Calculated properties

## wurtzite GaN with Sc on 50% of the cation sites, (0001) film at +3% biaxial strain, one quasi-random Ga24Sc24N48 cell, uniform polarization reversal through the layered hexagonal structure
LDA results
remark: not checked against measurements
energy barrier to polarisation reversal, ΔEb: 41.5 meV per formula unit
end-point energy difference of the switching path (final minus initial) at fixed dopant arrangement: 1.9 meV per formula unit

## wurtzite Al0.75Sc0.25N with In on 4.17% of the cation sites, stress-free, one quasi-random Al34Sc12In2N48 cell, lowest unconstrained path found for polarization reversal in 48 formula units
HSE06 on r2SCAN+rVV10 geometries results
remark: not checked against measurements
energy barrier to polarisation reversal, ΔEb: 72.4 meV per formula unit

## Lu-doped wurtzite GaN with Lu on 16.7% of cation sites, (0001) film, +2% biaxial strain, one Ga40Lu8N48 SQS, lowest-barrier unconstrained switching path found, 48 f.u.
r2SCAN results
remark: not checked against measurements
energy barrier to polarisation reversal, ΔEb: 83.0 meV per formula unit

## w-Ga0.75Sc0.25N with mutually compensating cation and nitrogen vacancies (2.08% and 2.08% of the respective sublattices), zero stress, one Ga35Sc12N47 SQS supercell, coherent switching path through the planar layered-hexagonal structure
r2SCAN results
remark: not checked against measurements
energy barrier to polarisation reversal, ΔEb: 257.3 meV per formula unit
end-point energy difference of the switching path (final minus initial) at fixed dopant arrangement: 7.9 meV per formula unit

## HfO2:Ce (Pca2₁, Ce on 6.25% of cation sites), (111) thin film, in-plane biaxial strain 0%, one Hf30Ce2O64 quasirandom supercell, homogeneous ferroelectric switching with the path passing through the tetragonal polymorph
r2SCAN results
remark: not checked against measurements
energy barrier to polarisation reversal, ΔEb: 72.6 meV per formula unit
end-point energy difference of the switching path (final minus initial) at fixed dopant arrangement: 3.2 meV per formula unit
spontaneous polarization Ps (half the switched charge along c): 49.6 μC/cm²

## polar orthorhombic (Pca21) Hf0.5Zr0.5O2 with Ge on 3.12% of the cation sites, stress-free, one quasi-random Zr16Hf15GeO64 cell, uniform polarization reversal with oxygen crossing the cation planes, through Pbcm
r2SCAN+rVV10 results
remark: not checked against measurements
energy barrier to polarisation reversal, ΔEb: 150.2 meV per formula unit
end-point energy difference of the switching path (final minus initial) at fixed dopant arrangement: 0.4 meV per formula unit
spontaneous polarization Ps (half the switched charge along c): 71.5 μC/cm²

## La/F co-substituted polar orthorhombic HfO2, La at 12.5% of the cation sublattice and F at 6.25% of the anion sublattice, σ = 0, Hf28La4O60F4 SQS (one configuration), homogeneous P reversal through P4_2/nmc
r2SCAN+rVV10 results
remark: not checked against measurements; the tetragonal structure is distorted
energy barrier to polarisation reversal, ΔEb: 73.5 meV per formula unit
end-point energy difference of the switching path (final minus initial) at fixed dopant arrangement: 43.0 meV per formula unit
spontaneous polarization Ps (half the switched charge along c): 43.7 μC/cm²

## wurtzite Al0.75Sc0.25N doped with Ge (12.5% of cation sites), charge-compensated by cation vacancies (4.17% of cation sites), σ = 0, Al28Sc12Ge6N48 SQS (one configuration), lowest path found for P reversal of 48 f.u., no constraint on the path
PBEsol results
remark: not checked against measurements
energy barrier to polarisation reversal, ΔEb: 57.9 meV per formula unit

## polar orthorhombic (Pca21) ZrO2 with Gd on 6.25% of the cation sites and compensating vacancies on 1.56% of the O sites, (001) film at +3% biaxial strain, one quasi-random Zr30Gd2O63 cell, uniform polarization reversal with oxygen crossing the cation planes, through Pbcm
HSE06 on r2SCAN+rVV10 geometries results
remark: not checked against measurements
energy barrier to polarisation reversal, ΔEb: 200.9 meV per formula unit

## Al–Sc co-doped polar o-phase ZrO2 (Pca2_1) with Al on 3.12% and Sc on 3.12% of cation sites, compensated by vacancies on 1.56% of O sites, σ = 0, Zr30AlScO63 SQS (one configuration), lowest path found for P reversal of 32 f.u., no constraint on the path
r2SCAN+rVV10 results
remark: not checked against measurements
energy barrier to polarisation reversal, ΔEb: 29.7 meV per formula unit

## Y–Sc co-doped polar o-phase Hf0.5Zr0.5O2 (Pca2_1) with Y on 6.25% and Sc on 6.25% of cation sites, compensated by vacancies on 3.12% of O sites, σ = 0, Hf14Zr14Y2Sc2O62 SQS (one configuration), homogeneous P reversal through P4_2/nmc
HSE06 on r2SCAN+rVV10 geometries results
remark: not checked against measurements; the polar phase is strongly distorted; probably an upper bound
energy barrier to polarisation reversal, ΔEb: 23.1 meV per formula unit

## polar orthorhombic (Pca21) HfO2 with Ba on 3.12% of the cation sites and compensating vacancies on 1.56% of the O sites, (001) film at +3% biaxial strain, one quasi-random Hf31BaO63 cell, lowest unconstrained path found for polarization reversal in 32 formula units
PBEsol results
remark: not checked against measurements
energy barrier to polarisation reversal, ΔEb: 40.5 meV per formula unit

## wurtzite ZnO with Mg on 50% of the cation sites, with the dopants filling whole columns along c, stress-free, Zn24Mg24O48 cell, lowest unconstrained path found for polarization reversal in 48 formula units
HSE06 on r2SCAN+rVV10 geometries results
remark: not checked against measurements; its saddle is one of uniform reversal
energy barrier to polarisation reversal, ΔEb: 52.0 meV per formula unit

## polar orthorhombic (Pca21) HfO2 with Dy on 12.5% of the cation sites and compensating vacancies on 3.12% of the O sites, zero external stress, one special quasi-random Hf28Dy4O62 cell, domain-wall-free switching with interchange of the spacer and polar layers
PBEsol results
remark: not checked against measurements
energy barrier to polarisation reversal, ΔEb: 47.1 meV per formula unit
end-point energy difference of the switching path (final minus initial) at fixed dopant arrangement: 41.7 meV per formula unit
spontaneous polarization Ps (half the switched charge along c): 42.6 μC/cm²

## wurtzite GaN with Gd on 16.7% of the cation sites, (0001) film at +2% biaxial strain, one quasi-random Ga40Gd8N48 cell, uniform polarization reversal through the layered hexagonal structure
PBEsol results
remark: not checked against measurements
energy barrier to polarisation reversal, ΔEb: 350.7 meV per formula unit
end-point energy difference of the switching path (final minus initial) at fixed dopant arrangement: 1.8 meV per formula unit

## polar orthorhombic (Pca21) HfO2 with Sc on 6.25% of the cation sites and F on 3.12% of the anion sites, stress-free, one quasi-random Hf30Sc2O62F2 cell, lowest unconstrained path found for polarization reversal in 32 formula units
r2SCAN+rVV10 results
remark: not checked against measurements
energy barrier to polarisation reversal, ΔEb: 51.0 meV per formula unit

## polar orthorhombic (Pca21) HfO2 with Gd on 3.12% of the cation sites and Nb on 3.12% of the cation sites, stress-free, one quasi-random Hf30GdNbO64 cell, uniform polarization reversal through the tetragonal structure
r2SCAN results
remark: not checked against measurements
energy barrier to polarisation reversal, ΔEb: 72.5 meV per formula unit
end-point energy difference of the switching path (final minus initial) at fixed dopant arrangement: -2.1 meV per formula unit
spontaneous polarization Ps (half the switched charge along c): 51.7 μC/cm²

## polar orthorhombic (Pca21) Hf0.5Zr0.5O2 with La on 12.5% of the cation sites and compensating vacancies on 3.12% of the O sites, σ = 0, Hf14Zr14La4O62 SQS (one configuration), lowest path found for P reversal of 32 f.u., no constraint on the path
HSE06 on r2SCAN+rVV10 geometries results
remark: not checked against measurements
energy barrier to polarisation reversal, ΔEb: 72.7 meV per formula unit

## Zn-Si co-doped wurtzite AlN with 25% Zn and 25% Si on the cation sites, σ = 0, Al24Zn12Si12N48 SQS (one configuration), lowest path found for P reversal of 48 f.u., no constraint on the path
LDA results
remark: not checked against measurements
energy barrier to polarisation reversal, ΔEb: 102.4 meV per formula unit

## wurtzite-structure AlN with an overall cation-site B fraction of 8.33% and the dopants placed only in every other basal plane, zero stress, Al44B4N48 supercell, lowest-energy unconstrained polarization switching path found for 48 formula units
r2SCAN results
remark: not checked against measurements
energy barrier to polarisation reversal, ΔEb: 81.2 meV per formula unit

## wurtzite-structure AlN with an overall cation-site In fraction of 16.7% and the dopants placed only in every other basal plane, zero stress, Al40In8N48 supercell, lowest-energy unconstrained polarization switching path found for 48 formula units
LDA results
remark: not checked against measurements
energy barrier to polarisation reversal, ΔEb: 97.7 meV per formula unit

## ZrO2:Ti (Pca2₁, Ti on 6.25% of cation sites), film orientation (001), biaxial strain 0%, one Zr30Ti2O64 SQS, switching path: uniform, polar ↔ spacer layer swap
r2SCAN+rVV10 results
remark: not checked against measurements
energy barrier to polarisation reversal, ΔEb: 36.8 meV per formula unit
end-point energy difference of the switching path (final minus initial) at fixed dopant arrangement: 0.0 meV per formula unit
spontaneous polarization Ps (half the switched charge along c): 52.3 μC/cm²

## Mg-Sn co-doped wurtzite AlN with 4.17% Mg and 4.17% Sn on the cation sites, σ = 0, Al44Mg2Sn2N48 SQS (one configuration), lowest path found for P reversal of 48 f.u., no constraint on the path
r2SCAN results
remark: not checked against measurements
energy barrier to polarisation reversal, ΔEb: 83.1 meV per formula unit

## ZrO2:Ge (Pca2₁, Ge on 6.25% of cation sites), film orientation (001), biaxial strain +2%, one Zr30Ge2O64 SQS, switching path: uniform, polar ↔ spacer layer swap
PBEsol results
remark: not checked against measurements
energy barrier to polarisation reversal, ΔEb: 1.1 meV per formula unit
end-point energy difference of the switching path (final minus initial) at fixed dopant arrangement: 0.0 meV per formula unit
spontaneous polarization Ps (half the switched charge along c): 36.2 μC/cm²

## Hf0.5Zr0.5O2 (polar orthorhombic, No. 29) doped with In and Ta on 6.25% and 6.25% of the cation sites respectively, σ = 0, Hf14Zr14In2Ta2O64 SQS (one configuration), lowest path found for P reversal of 32 f.u., no constraint on the path
r2SCAN+rVV10 results
remark: not checked against measurements
energy barrier to polarisation reversal, ΔEb: 50.7 meV per formula unit

## polar orthorhombic (space group No. 29) HfO2 with Y on 6.25% of cation sites, compensating V_O on 1.56% and uncompensated V_O on 3.12% of O sites, zero pressure, single Hf30Y2O61 SQS realization, uniform (no nucleation or domain walls) switching via Pbcm with through-plane O displacement past the cations
r2SCAN results
remark: not checked against measurements; an electronic state is unsure
energy barrier to polarisation reversal, ΔEb: 173.6 meV per formula unit
end-point energy difference of the switching path (final minus initial) at fixed dopant arrangement: 19.4 meV per formula unit
spontaneous polarization Ps (half the switched charge along c): 67.5 μC/cm²

## B-doped wurtzite AlN with B on 16.7% of cation sites, uniform switching path through layered-hexagonal, (0001) film, ε_biax = +3%, one quasirandom Al40B8N48 cell
HSE06 on r2SCAN+rVV10 geometries results
remark: not checked against measurements
energy barrier to polarisation reversal, ΔEb: 258.0 meV per formula unit

## polar orthorhombic (Pca21) ZrO2 with Mg on 6.25% of the cation sites and compensating vacancies on 3.12% of the O sites, σ = 0, Zr30Mg2O62 SQS (one configuration), homogeneous P reversal through P4_2/nmc
HSE06 on r2SCAN+rVV10 geometries results
remark: not checked against measurements
energy barrier to polarisation reversal, ΔEb: 13.0 meV per formula unit

## polar orthorhombic (Pca21) Hf0.5Zr0.5O2 with Ga on 6.25% of the cation sites and compensating vacancies on 1.56% of the O sites, (111) film, +2% biaxial strain, one Hf15Zr15Ga2O63 SQS, lowest-barrier unconstrained switching path found, 32 f.u.
PBEsol results
remark: not checked against measurements; its saddle is one of uniform reversal
energy barrier to polarisation reversal, ΔEb: 24.9 meV per formula unit

## Sc-doped wurtzite AlN (25% of cations replaced), dopants in full columns along [0001], free of stress, Al36Sc12N48 per cell, coherent 180° polarization switching through the hexagonal layered form
r2SCAN+rVV10 results
remark: not checked against measurements
energy barrier to polarisation reversal, ΔEb: 137.1 meV per formula unit
end-point energy difference of the switching path (final minus initial) at fixed dopant arrangement: 0.0 meV per formula unit

## polar orthorhombic (Pca21) ZrO2 with Mg on 3.12% of the cation sites and compensating vacancies on 1.56% of the O sites, film orientation (001), biaxial strain -3%, one Zr31MgO63 SQS, switching path: uniform, polar ↔ spacer layer swap
r2SCAN+rVV10 results
remark: not checked against measurements
energy barrier to polarisation reversal, ΔEb: 53.3 meV per formula unit
end-point energy difference of the switching path (final minus initial) at fixed dopant arrangement: 29.1 meV per formula unit
spontaneous polarization Ps (half the switched charge along c): 59.3 μC/cm²

## Sc-doped wurtzite AlN with Sc on 33.3% of cation sites, (0001) film, -2% biaxial strain, one Al32Sc16N48 SQS, lowest-barrier unconstrained switching path found, 48 f.u.
LDA results
remark: not checked against measurements
energy barrier to polarisation reversal, ΔEb: 71.6 meV per formula unit